Computed values

formula; case; theory; remark; result
reaction Ru(EtCp)2* → Ru(cyclo[C(CH2CH3)CCHCHCH])(EtCp)* + H* on Ru(10-15) precovered with 1.2 (EtCp) per nm²; 1.69 nm² cell; optB88-vdW//rev-vdW-DF2; the same calculation in rev-vdW-DF2 missed its lab check on clean surfaces' barriers; "transition-state level on the energy profile, with the gas-phase reactant as zero -1.99 eV; ETS(covered) − ETS(clean), both relative to the gas phase 0.42 eV"
(CH3)2NNH2(ads) → CH3N(CH2)NH2(ads) + H(ads) on Mo(110) at a CH2CHCHCH2 precoverage of 1.8 nm⁻²; 1.12 nm² cell; r²SCAN+rVV10//rev-vdW-DF2; "the same calculation in rev-vdW-DF2 missed its lab check on clean surfaces' barriers; any barrier to entering the layer is left out"; transition-state level on the energy profile, with the gas-phase reactant as zero -1.16 eV